crystal  symmetry  case  functional  remark  result
rhombohedral In₆AlP₆Sb  R3m, #160  neutral Sb(P) (site 6 of 6), 42-atom simulation cell  HSE  -  calculated electronic gap between occupied and empty levels 0.052 eV
CuSiO3  Pmma  -  HSE  not the ground state  calculated electronic gap between occupied and empty levels 3.732 eV; largest local spin magnetic moment μ_spin 0.755 Bohr magnetons
monoclinic strontium tungsten oxide  C2/c, #15  Cd(W), 1 out of 4  HSE  -  calculated electronic gap between occupied and empty levels 2.826 eV; M_tot per cell 4 Bohr magnetons; largest local spin magnetic moment μ_spin 0.874 Bohr magnetons
tetragonal K₂CaMgAs₂  P4̄m2, #115  Si(As), 1 out of 8  GGA-PBEsol  -  calculated electronic gap between occupied and empty levels 0.159 eV
TlSe-type InGaTe₂  -  Be(Ga), 1 out of 8  GGA-PBEsol  -  calculated electronic gap between occupied and empty levels 0.000 eV
monoclinic Pb₅S₂SeTe₂  C2/m, #12  neutral Se(Pb) (next to 2 S, 1 Se and 3 Te), 30-atom simulation cell  GGA-PBEsol  -  calculated electronic gap between occupied and empty levels 0.000 eV
Cu2CdSiS4  Pmn21  Fe substituting for Cu, 1 in 8  HSE  -  calculated electronic gap between occupied and empty levels 1.295 eV; M_tot per cell 3 Bohr magnetons; largest local spin magnetic moment μ_spin 2.712 Bohr magnetons
YSc4Ir5  P4/mmm  Ta substituting for Sc (8-fold site), 1 in 16  HSE  -  calculated electronic gap between occupied and empty levels 0.000 eV
Sn6SiGe7  R3m  Pb substituting for Sn (site 3 of 6), 16.7% Pb  SG4  -  calculated electronic gap between occupied and empty levels 0.000 eV
Sc3In3TiSe8  R-3m  -  optB88-vdW  -  calculated electronic gap between occupied and empty levels 0.000 eV
orthorhombic Ge₃Si  Pmma, #51  C(Ge) (site 1 of 3), 1 out of 24  optPBE-vdW  -  calculated electronic gap between occupied and empty levels 0.000 eV
monoclinic MgV₂O₂F₆  C2, #5  neutral Fᵢ, 33-atom simulation cell  HSE  -  calculated electronic gap between occupied and empty levels 0.851 eV; M_tot per cell 5 Bohr magnetons; largest local spin magnetic moment μ_spin 0.859 Bohr magnetons
tetragonal gadolinium orthovanadate  I4₁/amd, #141  Ge(O), 1 out of 24  RS-DDH  -  calculated electronic gap between occupied and empty levels 1.945 eV; M_tot per cell 44 Bohr magnetons; largest local spin magnetic moment μ_spin 6.945 Bohr magnetons
SiO2  P1  Br substituting for O (site 3 of 8), 1 in 32  HSE  -  calculated electronic gap between occupied and empty levels 3.075 eV; M_tot per cell 1 Bohr magnetons; largest local spin magnetic moment μ_spin 0.145 Bohr magnetons
triclinic Ga₆AlSb₇  P1, #1  neutral Ga(Sb) (site 2 of 7), 28-atom simulation cell  PBEsol+D3  -  calculated electronic gap between occupied and empty levels 0.000 eV
triclinic SrCaZn₂As₃  P1̄, #2  neutral Ca(Sr), 28-atom simulation cell  GGA-PBEsol  -  calculated electronic gap between occupied and empty levels 0.165 eV